Computed values

* monoclinic Ge₂SnTe₄ in C2/m: r2SCAN meta-GGA density of states N(E) averaged over approximately EF ± 0.2 eV 0.380 states/eV per atom
* rhombohedral Ta₇Mo in R3̄m, (112̄0) face, thickness t = 11.5 Å: HSE06 hybrid DFT density of states N(E) averaged over approximately EF ± 0.2 eV 0.852 states/eV per atom
* hexagonal InAu₂Sb in P6̄m2, (112̄0) face, thickness t = 6.5 Å: MS-B86bl (remark: doubtful) density of states N(E) averaged over approximately EF ± 0.2 eV 0.487 states/eV per atom
* Y3ScAl4 in P4/mmm, (110) surface, 12.4 Å film: HSEsol density of states N(E) averaged over approximately EF ± 0.2 eV 0.378 states/eV per atom
* monoclinic SrFeO₂Cl in C2/m, (110) face, thickness t = 10.8 Å: DFT-LDA (remark: not the ground state) density of states N(E) averaged over approximately EF ± 0.2 eV 0.544 states/eV per atom, spin polarization around the Fermi energy -35.66 %, maximum spin magnetic moment on a single atom 3.735 μB
* tetragonal Ag₄SnSb in P4/mmm: DFT-LDA density of states N(E) averaged over approximately EF ± 0.2 eV 0.326 states/eV per atom
* tetragonal Ti₂Au in I4/mmm, (001) face, thickness t = 11.1 Å: vdW-DF-cx density of states N(E) averaged over approximately EF ± 0.2 eV 1.581 states/eV per atom
* hexagonal BaCu₂Si in P6₃/mmc, (101̄0) face, thickness t = 10.7 Å: optB88-vdW density of states N(E) averaged over approximately EF ± 0.2 eV 0.413 states/eV per atom
* ErZn, (110)-oriented slab, thickness ≈ 7 Å, Y substituted for the outermost Er: DFT (PBEsol) density of states N(E) averaged over approximately EF ± 0.2 eV 1.668 states/eV per atom, spin polarization around the Fermi energy -39.53 %, maximum spin magnetic moment on a single atom 2.495 μB
* rhombohedral YNiAl₄Ge₂ in R3̄m, (112̄0) face, thickness t = 10.2 Å: DFT-LDA density of states N(E) averaged over approximately EF ± 0.2 eV 0.315 states/eV per atom
* CaAlSi in I41md, (110) surface, 13.4 Å film: r2SCAN meta-GGA density of states N(E) averaged over approximately EF ± 0.2 eV 0.345 states/eV per atom
* tetragonal Zr₄RuRh in P4/mmm, (110) face, thickness t = 4.6 Å: HSE06 hybrid DFT density of states N(E) averaged over approximately EF ± 0.2 eV 0.828 states/eV per atom
* hexagonal Mn₄GaC₂As in P6̄m2: DFT-LDA density of states N(E) averaged over approximately EF ± 0.2 eV 0.643 states/eV per atom, spin polarization around the Fermi energy -19.52 %, maximum spin magnetic moment on a single atom 1.674 μB
* tetragonal Y₃Pd₂ in P4/mbm: DFT (PBEsol) density of states N(E) averaged over approximately EF ± 0.2 eV 0.911 states/eV per atom, elastic constant C11 84.58 GPa, elastic constant C12 94.12 GPa, elastic constant C13 68.57 GPa, elastic constant C33 89.74 GPa, elastic constant C44 25.21 GPa
* orthorhombic ordered Ta₀.₅Nb₀.₅Au in Cmm2: DFT (PBEsol) density of states N(E) averaged over approximately EF ± 0.2 eV 0.743 states/eV per atom, Fermi velocity averaged over the Fermi surface 4.779 10⁵ m/s
* monoclinic Ba₆IrO₂ in C2/m: r2SCAN meta-GGA density of states N(E) averaged over approximately EF ± 0.2 eV 0.717 states/eV per atom
* tetragonal CaPt₂GaSi in P4/nmm, (100) face, thickness t = 8.3 Å: rev-vdW-DF2 density of states N(E) averaged over approximately EF ± 0.2 eV 0.512 states/eV per atom
* RhPt₄, (110)-oriented slab, ~9 Å thick ({210} of the parent cubic lattice), outermost Pt replaced by Ni: HLE17 density of states N(E) averaged over approximately EF ± 0.2 eV 1.019 states/eV per atom, spin polarization around the Fermi energy -59.07 %, maximum spin magnetic moment on a single atom 1.222 μB
* Sr2NiH5 in I4mm, (100) surface, 7.8 Å film: optB88-vdW density of states N(E) averaged over approximately EF ± 0.2 eV 0.324 states/eV per atom
* TiSi, (010)-oriented slab, thickness: approx. 8 Å: WC density of states N(E) averaged over approximately EF ± 0.2 eV 0.846 states/eV per atom
* RhPt in P4/nmm, (101) surface, 10.2 Å film: rev-vdW-DF2 (remark: doubtful) density of states N(E) averaged over approximately EF ± 0.2 eV 1.758 states/eV per atom
* CoNi2Sn4 in C2/m, (110) surface, 7.6 Å film: r2SCAN+rVV10 density of states N(E) averaged over approximately EF ± 0.2 eV 0.719 states/eV per atom
* monoclinic Ta₂CrS₅Se in Cm, two-dimensional structure, layer number N = 1: DFT (PBEsol) density of states N(E) averaged over approximately EF ± 0.2 eV 0.414 states/eV per atom, spin polarization around the Fermi energy -98.29 %, maximum spin magnetic moment on a single atom 2.190 μB
* Sc6Zn5Sn in Cmmm, (010) surface, 14.2 Å film: DFT (PBEsol) density of states N(E) averaged over approximately EF ± 0.2 eV 1.054 states/eV per atom
* TiPtCuAl in F-43m: HSE06 hybrid DFT density of states N(E) averaged over approximately EF ± 0.2 eV 0.167 states/eV per atom, Fermi velocity averaged over the Fermi surface 2.711 10⁵ m/s
* Ta2NbRu in Fm-3m, (110) surface, 11.3 Å film: r2SCAN-L density of states N(E) averaged over approximately EF ± 0.2 eV 0.860 states/eV per atom
* hexagonal HfFe₆Sn₆ in P6/mmm, (101̄1) face, thickness t = 12.2 Å: mBEEF (remark: not the ground state) density of states N(E) averaged over approximately EF ± 0.2 eV 0.560 states/eV per atom, spin polarization around the Fermi energy -20.13 %, maximum spin magnetic moment on a single atom 2.723 μB
* monoclinic Pd₂AuSn₄ in C2/m: vdW-DF-cx density of states N(E) averaged over approximately EF ± 0.2 eV 0.366 states/eV per atom
* tetragonal Hf₃Al₂ in P4₂/mnm, (100) face, thickness t = 7.5 Å: r2SCAN+SOC density of states N(E) averaged over approximately EF ± 0.2 eV 1.016 states/eV per atom
* orthorhombic SrAu₂AgGe in Imm2, (100) face, thickness t = 8.8 Å: HSE06 hybrid DFT density of states N(E) averaged over approximately EF ± 0.2 eV 0.311 states/eV per atom
* tetragonal Nb₆WRh in I4/mmm: HSE12 density of states N(E) averaged over approximately EF ± 0.2 eV 0.456 states/eV per atom
* trigonal W₂RuNi₂Si₄ in P3m1, (112̄0) face, thickness t = 5.9 Å: r2SCAN+rVV10 density of states N(E) averaged over approximately EF ± 0.2 eV 0.614 states/eV per atom